Crystal	Case	Method	Remark	Result
step H$_2$O* + Cl* → HCl* + OH* on Mo(110) with a preadsorbed Cl coverage of 5.3 nm⁻²	cell cross-section 1.12 nm^2	harmonic transition-state theory on rev-vdW-DF2	this method missed its lab check on clean surfaces' barriers; the layer rearranges into a higher form than its reference, and a lower one may exist; the saddle has no imaginary mode on a rigid slab	log₁₀(k$_1$/s⁻¹), forward step, per site with θ = 1 for each adsorbed reactant, T = 200 °C 2.9; log₁₀(k$_1$/s⁻¹), forward step, per site with θ = 1 for each adsorbed reactant, T = 300 °C 4.6; log₁₀(k$_1$/s⁻¹), forward step, per site with θ = 1 for each adsorbed reactant, T = 400 °C 5.9
reaction TiCpCl3* → TiCl3* + (Cp)* on Si-terminated C54-TiSi2(111) precovered with 13.9 H per nm²	cell cross-section 1.36 nm^2	harmonic transition-state theory on rev-vdW-DF2	this method missed its lab check on clean surfaces' barriers; the surface itself rearranges; may include a further rebuilding of the surface; the path may rise further; a lower path may have been missed; only an estimate, as no saddle converged; may be too fast, as any rise to the separated fragments isn't counted	log10 of the forward rate constant in s⁻¹ at 200 °C -8.8; log10 of the forward rate constant in s⁻¹ at 300 °C -5.2; log10 of the forward rate constant in s⁻¹ at 400 °C -2.7; log10 of the reactive uptake coefficient at 300 °C, excluding site blocking by the layer -17.9
elementary step CH₂C(O)CCHCHC* + * → CHC(O)CCHCHC* + H* on Pt(111)	-	harmonic transition-state theory on optB88-vdW//rev-vdW-DF2	the same calculation in rev-vdW-DF2 missed its lab check on barriers	log10 of the forward rate constant in s⁻¹ at 200 °C 7.2; log10 of the forward rate constant in s⁻¹ at 300 °C 8.2; log10 of the forward rate constant in s⁻¹ at 400 °C 9.0; lg(k$_{rev}$/s⁻¹) at 300 °C, site-normalised, unit coverages 6.6
elementary step CH$_3$C(CH$_2$)(CH$_3$)N* → CH$_3$C(CH$_2$)CH$_3$* + N* on the N-precovered (14.8 per nm²) Si-terminated Mo$_3$Si(110) surface	cell cross-section 1.35 nm^2	harmonic transition-state theory on rev-vdW-DF2	this method missed its lab check on clean surfaces' barriers; the surface itself rearranges; the layer rearranges into a lower form than its reference; the layer has a lower arrangement that the search missed; counts from the reactant's rearranged layer; the top may be too high, as its layer is in a higher form than the reactant's; may include a further rebuilding of the surface; no saddle, and the path may rise further	log10 of the forward rate constant in s⁻¹ at 200 °C -4.4; log10 of the forward rate constant in s⁻¹ at 300 °C -1.2; log10 of the forward rate constant in s⁻¹ at 400 °C 1.1; lg(k$_{rev}$/s⁻¹) at 300 °C, site-normalised, unit coverages 11.0
surface reaction CoH(PF$_3$)$_4$(ads) → Co(PF$_3$)$_4$(ads) + H(ads) on Co/Si-terminated CoSi(100) initially covered with N(CH$_3$)$_2$ at 2.6 per nm²	cell cross-section 1.56 nm^2	harmonic transition-state theory on rev-vdW-DF2	this method missed its lab check on clean surfaces' barriers; it may split as it lands; may be too fast, as any rise to the separated fragments isn't counted	log10 of the forward rate constant in s⁻¹ at 200 °C 9.9; log10 of the forward rate constant in s⁻¹ at 300 °C 10.5; log10 of the forward rate constant in s⁻¹ at 400 °C 10.8
reaction iPr-amd* → CH3CH(CH3)NCCH3* + CH3CH(CH3)N* on Co/Si-terminated CoSi2(110)	iPr-amd: N,N'-diisopropylacetamidinate	harmonic transition-state theory on RPBE//rev-vdW-DF2	-	log10 of the forward rate constant in s⁻¹ at 200 °C 3.5; log10 of the forward rate constant in s⁻¹ at 300 °C 5.1; log10 of the forward rate constant in s⁻¹ at 400 °C 6.2; lg(k$_{rev}$/s⁻¹) at 300 °C, site-normalised, unit coverages -5.9
surface reaction SiBr$_3$N(CH$_3$)$_2$(a) → N(CH$_3$)$_2$(a) + SiBr$_3$(a) on ZrSi$_2$(021) terminated by Si (cell with c < a < b)	-	harmonic transition-state theory on rev-vdW-DF2	this method missed its lab check on barriers; only an estimate, as no saddle converged	log10 of the forward rate constant in s⁻¹ at 200 °C 2.0; log10 of the forward rate constant in s⁻¹ at 300 °C 3.9; log10 of the forward rate constant in s⁻¹ at 400 °C 5.2; lg(k$_{rev}$/s⁻¹) at 300 °C, site-normalised, unit coverages -8.0; log10 of the reaction probability per incident gas molecule at 300 °C -8.0
the reaction RuCp2* → Ru(Cp)* + (Cp)* on Ru(10-15) precovered with 11.8 H per nm²	1.69 nm² cell	harmonic transition-state theory on r2SCAN+rVV10//rev-vdW-DF2	the same calculation in rev-vdW-DF2 missed its lab check on clean surfaces' barriers; an adsorbate's ring lies on the surface, and has nearly left its metal; may be too fast, as any rise to the separated fragments isn't counted	log10 of the forward rate constant in s⁻¹ at 200 °C 11.6; log10 of the forward rate constant in s⁻¹ at 300 °C 11.9; log10 of the forward rate constant in s⁻¹ at 400 °C 12.1
the reaction AlH2(iPr-amd)* → AlH(iPr-amd)* + H* on Al/Cu-terminated η2-CuAl(001) (axes b < c < a)	iPr-amd: N,N'-diisopropylacetamidinate	harmonic transition-state theory on RPBE//rev-vdW-DF2	-	log10 of the forward rate constant in s⁻¹ at 200 °C 4.4; log10 of the forward rate constant in s⁻¹ at 300 °C 6.0; log10 of the forward rate constant in s⁻¹ at 400 °C 7.2; lg(k$_{rev}$/s⁻¹) at 300 °C, site-normalised, unit coverages 9.7; log10 of the reaction probability per incident gas molecule at 300 °C -10.0
reaction Mo(C6H6)2* → Mo(cyclo[CCHCHCHCHCH])(C6H6)* + H* on Mo/Si-terminated tetragonal MoSi2(110)	-	harmonic transition-state theory on r2SCAN+rVV10//rev-vdW-DF2	the same calculation in rev-vdW-DF2 missed its lab check on barriers	log10 of the forward rate constant in s⁻¹ at 200 °C 9.3; log10 of the forward rate constant in s⁻¹ at 300 °C 9.9; log10 of the forward rate constant in s⁻¹ at 400 °C 10.3; lg(k$_{rev}$/s⁻¹) at 300 °C, site-normalised, unit coverages -7.6; log10 of the reaction probability per incident gas molecule at 300 °C 0.0
the reaction CH3NH2* → CH3* + NH2* on Al-terminated D023-ZrAl3(110)	-	harmonic transition-state theory on rev-vdW-DF2	this method missed its lab check on barriers	log10 of the forward rate constant in s⁻¹ at 200 °C -2.9; log10 of the forward rate constant in s⁻¹ at 300 °C 0.1; log10 of the forward rate constant in s⁻¹ at 400 °C 2.2; lg(k$_{rev}$/s⁻¹) at 300 °C, site-normalised, unit coverages -11.4; log10 of the reaction probability per incident gas molecule at 300 °C -7.1
H$_2$O* + O* → 2 OH* over the (111) face of Ir at an initial O coverage of 9.7 nm⁻²	cell cross-section 1.03 nm^2	harmonic transition-state theory on r2SCAN+rVV10//rev-vdW-DF2	the same calculation in rev-vdW-DF2 missed its lab check on clean surfaces' barriers; the layer rearranges into a higher form than its reference, and a lower one may exist; the search may have missed a lower arrangement of the layer	log₁₀(k$_1$/s⁻¹), forward step, per site with θ = 1 for each adsorbed reactant, T = 200 °C 10.4; log₁₀(k$_1$/s⁻¹), forward step, per site with θ = 1 for each adsorbed reactant, T = 300 °C 10.7; log₁₀(k$_1$/s⁻¹), forward step, per site with θ = 1 for each adsorbed reactant, T = 400 °C 11.0; lg(k$_{rev}$/s⁻¹) at 300 °C, site-normalised, unit coverages 11.6
H-transfer step from adsorbed CH$_2$CHCHCH to the Rh(100) surface, CH$_2$CHCHCH* → CH$_2$CHCCH* + H*	-	harmonic transition-state theory on r2SCAN+rVV10//rev-vdW-DF2	the same calculation in rev-vdW-DF2 missed its lab check on barriers	log10 of the forward rate constant in s⁻¹ at 200 °C 11.8; log10 of the forward rate constant in s⁻¹ at 300 °C 12.0; log10 of the forward rate constant in s⁻¹ at 400 °C 12.2; lg(k$_{rev}$/s⁻¹) at 300 °C, site-normalised, unit coverages 6.5
the reaction SiBrCH3* → CH3* + SiBr* on Si-terminated HfSi(210) (axes b < c < a)	-	harmonic transition-state theory on r2SCAN+rVV10//rev-vdW-DF2	the same calculation in rev-vdW-DF2 missed its lab check on barriers	log10 of the forward rate constant in s⁻¹ at 200 °C -1.9; log10 of the forward rate constant in s⁻¹ at 300 °C 0.7; log10 of the forward rate constant in s⁻¹ at 400 °C 2.5; lg(k$_{rev}$/s⁻¹) at 300 °C, site-normalised, unit coverages 8.5
MoOBr$_2$* → MoOBr* + Br* on the Si-terminated Mo$_5$Si$_3$(110) surface	-	harmonic transition-state theory on rev-vdW-DF2	this method missed its lab check on barriers	log10 of the forward rate constant in s⁻¹ at 200 °C 3.0; log10 of the forward rate constant in s⁻¹ at 300 °C 4.9; log10 of the forward rate constant in s⁻¹ at 400 °C 6.1; lg(k$_{rev}$/s⁻¹) at 300 °C, site-normalised, unit coverages 3.2
the reaction CH3C(C)CH* → CH3CC* + CH* on Al/Ru-terminated RuAl(110)	-	harmonic transition-state theory on rev-vdW-DF2	this method missed its lab check on barriers	log10 of the forward rate constant in s⁻¹ at 200 °C 5.6; log10 of the forward rate constant in s⁻¹ at 300 °C 7.0; log10 of the forward rate constant in s⁻¹ at 400 °C 7.9; lg(k$_{rev}$/s⁻¹) at 300 °C, site-normalised, unit coverages 3.0
the reaction HCO* → CO* + H* on Al-terminated Ni2Al3(10-11)	-	harmonic transition-state theory on r2SCAN+rVV10//rev-vdW-DF2	the same calculation in rev-vdW-DF2 missed its lab check on barriers; a much lower path may exist	log10 of the forward rate constant in s⁻¹ at 200 °C -4.5; log10 of the forward rate constant in s⁻¹ at 300 °C -1.1; log10 of the forward rate constant in s⁻¹ at 400 °C 1.2; lg(k$_{rev}$/s⁻¹) at 300 °C, site-normalised, unit coverages 6.1
surface step Al(N(CH$_3$)$_2$)(EtCp)* → Al(EtCp)* + N(CH$_3$)$_2$* on the Al/Ir-terminated IrAl(110) surface	-	harmonic transition-state theory on rev-vdW-DF2	this method missed its lab check on barriers; an adsorbate's ring lies on the surface, and has nearly left its metal; the barrier may be far too high, as the path may not begin at the reactant's lowest pose	log10 of the forward rate constant in s⁻¹ at 200 °C 1.5; log10 of the forward rate constant in s⁻¹ at 300 °C 3.6; log10 of the forward rate constant in s⁻¹ at 400 °C 5.0
the reaction CH3CH2CH3* → CH3CH2CH2* + H* on Si/Ti-terminated Ti5Si3(0001)	-	harmonic transition-state theory on rev-vdW-DF2	this method missed its lab check on barriers; the program warned about an electronic state	log10 of the forward rate constant in s⁻¹ at 200 °C 10.4; log10 of the forward rate constant in s⁻¹ at 300 °C 10.7; log10 of the forward rate constant in s⁻¹ at 400 °C 11.0; lg(k$_{rev}$/s⁻¹) at 300 °C, site-normalised, unit coverages -5.8; log10 of the reaction probability per incident gas molecule at 300 °C -1.7
the reaction Hf(NH)F* → HfNF* + H* on Hf/N-terminated HfN(100)	-	harmonic transition-state theory on rev-vdW-DF2	this method missed its lab check on barriers; the barrier may be too low, as DFT didn't follow the whole path	log10 of the forward rate constant in s⁻¹ at 200 °C 1.3; log10 of the forward rate constant in s⁻¹ at 300 °C 3.3; log10 of the forward rate constant in s⁻¹ at 400 °C 4.7; lg(k$_{rev}$/s⁻¹) at 300 °C, site-normalised, unit coverages 6.3
*Al(CH$_3$)$_3$ decomposition to *Al(CH$_3$)$_2$ + *CH$_3$ over the Al-terminated (110) facet of Al$_3$Ti already covered by 6.4 I adatoms per nm²	cell cross-section 1.4 nm^2	harmonic transition-state theory on r2SCAN+rVV10//rev-vdW-DF2	the same calculation in rev-vdW-DF2 missed its lab check on clean surfaces' barriers; the layer has a lower arrangement that the search missed; the layer rearranges into a higher form than its reference, and a lower one may exist	log10 of the forward rate constant in s⁻¹ at 200 °C -1.0; log10 of the forward rate constant in s⁻¹ at 300 °C 1.1; log10 of the forward rate constant in s⁻¹ at 400 °C 2.5; log10 of the reactive uptake coefficient at 300 °C, excluding site blocking by the layer -11.1
surface reaction CH$_3$CHCH$_2$(ads) → CH$_2$CHCH$_2$(ads) + H(ads) on Al/Co-terminated CoAl(110) initially covered with AlCl at 6.6 per nm²	cell cross-section 0.91 nm^2	harmonic transition-state theory on RPBE//rev-vdW-DF2	the layer rearranges into a higher form than its reference, and a lower one may exist; the reactant is unbound in this method, so this means little	log10 of the forward rate constant in s⁻¹ at 200 °C -0.3; log10 of the forward rate constant in s⁻¹ at 300 °C 2.0; log10 of the forward rate constant in s⁻¹ at 400 °C 3.7
reaction AlH(Cp)* → Al(Cp)* + H* on Al-terminated NiAl(100)	-	harmonic transition-state theory on RPBE//rev-vdW-DF2	an adsorbate's ring lies on the surface, and has nearly left its metal	log10 of the forward rate constant in s⁻¹ at 200 °C 7.4; log10 of the forward rate constant in s⁻¹ at 300 °C 8.5; log10 of the forward rate constant in s⁻¹ at 400 °C 9.3; lg(k$_{rev}$/s⁻¹) at 300 °C, site-normalised, unit coverages 8.0
the reaction Si2Cl6* → SiCl2SiCl3* + Cl* on Ni/Si-terminated NiSi(111) precovered with 2.6 PF3 per nm²	1.16 nm² cell	harmonic transition-state theory on rev-vdW-DF2	this method missed its lab check on clean surfaces' barriers; the saddle is mainly another motion than the bond's breaking; may be too fast, as any rise to the separated fragments isn't counted	log10 of the forward rate constant in s⁻¹ at 200 °C 5.4; log10 of the forward rate constant in s⁻¹ at 300 °C 6.5; log10 of the forward rate constant in s⁻¹ at 400 °C 7.3; log10 of the reactive uptake coefficient at 300 °C, excluding site blocking by the layer -6.9